DFT results

At the r²SCAN level, W2AlRh in Pmm2 shows a density of states within about 0.2 eV of the Fermi level of 0.485 states/eV per atom, a mean Fermi velocity of 4.344 10⁵ m/s, a Drude plasma energy (mean over directions) of 4.679 eV and a resistivity times mean free path, ρλ (mean over directions) of 12.19 10⁻¹⁶ Ω m².
At the HSE level, SrCaTi$_{2}$O$_{6}$ in Pmc2$_{1}$, No. 26 shows a calculated band gap of 3.91 eV.